Calculated properties

At the PBEsol level, intermetallic TaVRh$_2$ in P4/mmm shows a density of states within about 0.2 eV of the Fermi energy of 0.925 states/eV per atom and a mean magnitude of the group velocity on the Fermi surface of 3.930 10⁵ m/s.
According to PBEsol, Sb$_2$TeSe in R$\bar{3}$m has a density of states within about 0.2 eV of the Fermi energy of 0.536 states/eV per atom.
At the LDA level, TiVGe$_2$Si$_2$ in F222 (constrained to the HfTiGe$_2$Si$_2$ lattice) shows a density of states within about 0.2 eV of the Fermi energy of 0.437 states/eV per atom.
At the MS2 level, intermetallic PtFe in Pm$\bar{3}$m (remark: not the ground state) shows a density of states within about 0.2 eV of the Fermi energy of 0.930 states/eV per atom, a mean magnitude of the group velocity on the Fermi surface of 3.964 10⁵ m/s, a DOS spin polarization near E$_F$ of -71.89 % and a highest spin moment of any atom of 3.048 Bohr magnetons. Experiment gives PtFe (chemically ordered) an ordered moment of 2.8 μB (for Fe, neutron diffraction).
At the PBE level, δ′-NbN shows a density of states within about 0.2 eV of the Fermi energy of 0.203 states/eV per atom.
According to PBE, Pd2SeTe in P-6m2 (-2% biaxial strain in the (0001) plane) has a density of states within about 0.2 eV of the Fermi energy of 0.539 states/eV per atom, an elastic strain energy of 6.955 meV atom⁻¹ and a direction-averaged in-plane stress σ$_{ip}$ (positive for tension) of -2.694 GPa.
According to PBEsol, intermetallic CoAu$_2$CuSn$_4$ in P2/m (+1.5% axial strain in the [001] direction) has a density of states within about 0.2 eV of the Fermi energy of 0.525 states/eV per atom, an elastic strain energy of 1.283 meV atom⁻¹ and a uniaxial stress (+ tensile, − compressive) of 1.323 GPa.
At the r2SCAN level, Nb2W2Mo in Cm (-1.5% biaxial strain in the (001) plane) shows a density of states within about 0.2 eV of the Fermi energy of 0.492 states/eV per atom, an elastic strain energy of 7.263 meV atom⁻¹ and a direction-averaged in-plane stress σ$_{ip}$ (positive for tension) of -4.502 GPa.
According to PBE, Ru3Co5 in Pmm2 (-1.5% biaxial strain in the (010) plane) has a density of states within about 0.2 eV of the Fermi energy of 1.439 states/eV per atom.
According to r2SCAN, Co$_3$Ti$_3$GeSi$_2$ in P$\bar{6}$2m has a density of states within about 0.2 eV of the Fermi energy of 0.595 states/eV per atom, a DOS spin polarization near E$_F$ of 7.74 % and a highest spin moment of any atom of 0.543 Bohr magnetons.
At the revPBE level, osmium silver sulfide (OsAgS$_3$) in R3c (-2% (0001) biaxial strain) shows a density of states within about 0.2 eV of the Fermi energy of 0.662 states/eV per atom.
According to PBEsol, Pt2Co2GeSi3 in Pm has a density of states within about 0.2 eV of the Fermi energy of 0.200 states/eV per atom.
According to SCAN, Al2TeS in Fmmm (at 3 GPa) has a density of states within about 0.2 eV of the Fermi energy of 0.114 states/eV per atom.
According to BLYP, copper oxide (CuO) in P4$_2$/mmc has a density of states within about 0.2 eV of the Fermi energy of 0.549 states/eV per atom and a mean magnitude of the group velocity on the Fermi surface of 2.985 10⁵ m/s.
At the PBE level, eta-AuSn4 in Ccce shows a density of states within about 0.2 eV of the Fermi energy of 0.421 states/eV per atom.
According to revPBE, lithium cobalt gallium oxide (LiCo$_2$GaO$_4$) in C2/m (remark: doubtful) has a density of states within about 0.2 eV of the Fermi energy of 0.079 states/eV per atom.
According to vdW-DF2, platinum cobalt nickel silicide (PtCoNi$_2$Si$_4$) in Pm (constrained to the PtPdNi$_2$Si$_4$ lattice) has a density of states within about 0.2 eV of the Fermi energy of 0.365 states/eV per atom.
At the PBE level, tantalum niobium nitride (TaNbN$_2$) in P3m1 shows a density of states within about 0.2 eV of the Fermi energy of 0.251 states/eV per atom and a mean magnitude of the group velocity on the Fermi surface of 3.506 10⁵ m/s.
According to PBE+D3(BJ), hafnium telluride (HfTe$_2$) in P6$_3$mc has a density of states within about 0.2 eV of the Fermi energy of 0.307 states/eV per atom, a G$_{Hill}$ of 19.76 GPa, a VRH-averaged elastic modulus E of 48.62 GPa, a second-order elastic constant C$_{11}$ of 72.98 GPa, a second-order elastic constant C$_{12}$ of 14.81 GPa and a second-order elastic constant C$_{13}$ of 13.14 GPa.
At the PBE level, vanadium tungsten oxide (VWO$_5$) in I4mm (constrained to the HfWO$_5$ lattice) shows a density of states within about 0.2 eV of the Fermi energy of 0.370 states/eV per atom, a DOS spin polarization near E$_F$ of 90.44 % and a highest spin moment of any atom of 0.936 Bohr magnetons.
According to PBEsol, niobium carbide (Nb$_2$C) in P$\bar{3}$m1 has a density of states within about 0.2 eV of the Fermi energy of 0.484 states/eV per atom and a mean magnitude of the group velocity on the Fermi surface of 2.996 10⁵ m/s.
According to PBEsol, tungsten tantalum silicide (WTaSi) in Cmcm has a density of states within about 0.2 eV of the Fermi energy of 0.518 states/eV per atom.
According to r2SCAN, hafnium tantalum niobium nitride (HfTa$_2$Nb$_2$N$_5$) in I4/mmm has a density of states within about 0.2 eV of the Fermi energy of 0.314 states/eV per atom.
At the r2SCAN+D3(BJ) level, MoReS2Se2 in P-6m2 (-1% uniaxial strain along [1-100]) shows a density of states within about 0.2 eV of the Fermi energy of 0.358 states/eV per atom.